Crystal	Space group	System	Functional	Remark	Electron-phonon resistivity at 300 K [micro-ohm cm]
tetragonal HfZrMoCu	P4mm	-	r2SCAN meta-GGA	-	29.0
trigonal LaAl2B2	P-3m1	-	GGA-PBEsol	-	19.9
orthorhombic Y2Cu2Zn	Immm	-	GGA-PBEsol	-	52.7
hexagonal YAg2Al	P6_3/mmc	cell parameters taken from YPd2Al	GGA-PBEsol	-	18.9
Ta2NbSb	P42/mmc	-	GGA-PBEsol	-	51.9
tetragonal Y4P3Se	I4/mmm	-	r2SCAN meta-GGA	-	16.2
cubic MgHfRuRh	F-43m	-	GGA-PBEsol	-	8.7
trigonal B3N2As	P3m1	-	GGA-PBEsol	-	16.6
orthorhombic ZrNbW2N4	Pmm2	-	GGA-PBEsol	-	36.6
tetragonal YMo2Al4	I4/mmm	-	GGA-PBEsol	-	23.8
monoclinic La2AgGa3	Cm	-	r2SCAN meta-GGA	-	69.6
monoclinic Ta2V2CN	Pm	-	GGA-PBEsol	-	19.9
trigonal La3Te2S	P-3m1	pressure: 2 GPa	r2SCAN meta-GGA	-	40.5
tetragonal Hf4AlP	I422	-	r2SCAN meta-GGA	-	32.1
rhombohedral LaSr4	R-3m	-	GGA-PBEsol	doubtful	82.1
hexagonal IrRhZn4Si2	P-6m2	-	GGA-PBEsol	-	13.3
orthorhombic ScInZr2C4	Cmmm	-	GGA-PBEsol	-	33.3
BaCd2	Fd-3m	-	r2SCAN meta-GGA	-	104.1
hexagonal MoN	P6_3/mmc	+0.75% strain applied along the [0001] axis	GGA-PBEsol	-	15.2
trigonal BaSi2	P-3m1	at 2 GPa	GGA-PBEsol	-	25.2
CaLiAuAl	Cmc21	-	r2SCAN meta-GGA	-	25.3
orthorhombic PtAl3	Cmcm	-	GGA-PBEsol	-	10.8
rhombohedral WPt5	R32	-	r2SCAN meta-GGA	-	44.7
Zn3Cu	P63/mmc	-	GGA-PBEsol	-	3.7